Computed values

Formula & Case & Theory & Remark & log10(kf/s⁻¹) with zero-point energy correction at 125 °C & log10(kf/s⁻¹) with zero-point energy correction at 400 °C & log10 of the ZPE-corrected reverse rate constant in s⁻¹ at 125 °C & log10 of the ZPE-corrected reverse rate constant in s⁻¹ at 400 °C \\
\hline
SiO2 on (001)-oriented Si & Si dangling bond (backed by three Si, a centre of the Pb family) near the interface, 0.9 Å into the Si from interface 1, total charge 0, reaction: Si-H + HF → Si-F + H2 & HSE06 + transition-state theory with a kT/h prefactor & one path at one site in one model; not checked against measurements & -4.5 & 2.9 & -15.6 & -3.7 \\